{"formula": "Sr2ScSbO6", "sg": "I4/m", "case": "biaxially strained by +1.6% in the (110) plane", "measured": "unstrained Sr2ScSbO6 (tetragonal): static permittivity 12.5 (at 1 MHz)", "xc": "DFT (PBEsol)", "total (electronic + ionic) dielectric constant": 25}
{"formula": "ordered In0.5Al0.5Se", "sg": "Pnma", "xc": "DFT (PBEsol)", "remark": "doubtful", "total (electronic + ionic) dielectric constant": 22}
{"formula": "HfSn3O8", "sg": "Pm", "xc": "r2SCAN meta-GGA", "total (electronic + ionic) dielectric constant": 10}
{"formula": "RbKS5", "sg": "Cm", "case": "at 4.5 GPa", "xc": "DFT (PBEsol)", "remark": "doubtful", "total (electronic + ionic) dielectric constant": 7}
{"formula": "TiSi4C5", "sg": "I-4", "case": "biaxially strained by +3.6% in the (001) plane", "xc": "r2SCAN meta-GGA", "total (electronic + ionic) dielectric constant": 13}
{"formula": "K3Na6AsP2", "sg": "Immm", "xc": "r2SCAN meta-GGA", "total (electronic + ionic) dielectric constant": 15}
{"formula": "K2LaTlI6", "sg": "R3", "xc": "r2SCAN meta-GGA", "total (electronic + ionic) dielectric constant": 8}
{"formula": "Au3NbTe4", "sg": "P-43m", "case": "biaxially strained by -2% in the (110) plane", "xc": "DFT (PBEsol)", "remark": "doubtful", "total (electronic + ionic) dielectric constant": 13}
{"formula": "monoclinic CaGe2O5", "case": "biaxially strained by +2% in the (001) plane", "measured": "unstrained CaGe2O5 (phase not stated): static permittivity 10.9 (ceramic, at 10 GHz)", "xc": "DFT (PBEsol)", "total (electronic + ionic) dielectric constant": 13}
{"formula": "LiNbO3-type ZnTiO3", "sg": "R3c", "case": "+1.6% uniaxial strain along [1-100]", "measured": "unstrained ZnTiO3 (R-3): static permittivity 20 (at 1 MHz)", "xc": "r2SCAN meta-GGA", "total (electronic + ionic) dielectric constant": 35}
{"formula": "Mg2GeO4", "sg": "Fd-3m", "case": "biaxially strained by +1% in the (001) plane", "xc": "r2SCAN meta-GGA", "total (electronic + ionic) dielectric constant": 8}
{"formula": "Ca6SnS8", "sg": "Fm-3m", "xc": "DFT (PBEsol)", "remark": "doubtful", "total (electronic + ionic) dielectric constant": 11}
{"formula": "NaBeSb", "sg": "P4/nmm", "xc": "DFT (PBEsol)", "remark": "doubtful", "total (electronic + ionic) dielectric constant": 16}
{"formula": "NaBaAgSnTeS3", "sg": "P1", "xc": "r2SCAN meta-GGA", "total (electronic + ionic) dielectric constant": 12}
{"formula": "Na4AuBr2Cl", "sg": "P2/m", "xc": "r2SCAN meta-GGA", "total (electronic + ionic) dielectric constant": 7}
{"formula": "ordered Mg0.5Hg0.25Zn0.25Te0.75S0.25", "sg": "Cm", "xc": "DFT (PBEsol)", "remark": "doubtful", "total (electronic + ionic) dielectric constant": 12}
{"formula": "ordered BeZn0.5Hg0.5S2", "sg": "P-42m", "case": "biaxially strained by -0.5% in the (001) plane", "xc": "DFT (PBEsol)", "total (electronic + ionic) dielectric constant": 10}
{"formula": "K3PSe3S", "sg": "Cm", "xc": "r2SCAN meta-GGA", "total (electronic + ionic) dielectric constant": 8}
{"formula": "Y2TeSeF2", "sg": "C2/m", "case": "biaxially strained by -0.5% in the (010) plane", "xc": "DFT (PBEsol)", "remark": "doubtful", "total (electronic + ionic) dielectric constant": 20}
{"formula": "AlNbO4", "sg": "P2/c", "case": "biaxially strained by +2% in the (100) plane", "measured": "unstrained AlNbO4 (C2/m): static permittivity 12 (ceramic, microwave frequency)", "xc": "DFT (PBEsol)", "total (electronic + ionic) dielectric constant": 26}
{"formula": "Na2CaCl4", "sg": "Cmmm", "xc": "DFT (PBEsol)", "total (electronic + ionic) dielectric constant": 5}
{"formula": "LiNbO3-type ZnSnO3", "sg": "R3c", "case": "uniaxial strain ∥ [0001]: +2.25%", "xc": "r2SCAN+D3(BJ)-ATM", "total (electronic + ionic) dielectric constant": 16}
{"formula": "Ge2SnS2Se", "sg": "P3m1", "xc": "r2SCAN meta-GGA", "remark": "doubtful: it relaxed to a cell whose proportions differ from the given one's by over 8%", "total (electronic + ionic) dielectric constant": 34}
{"formula": "ordered Sc0.5In0.5N", "sg": "R-3m", "xc": "DFT (PBEsol)", "total (electronic + ionic) dielectric constant": 43}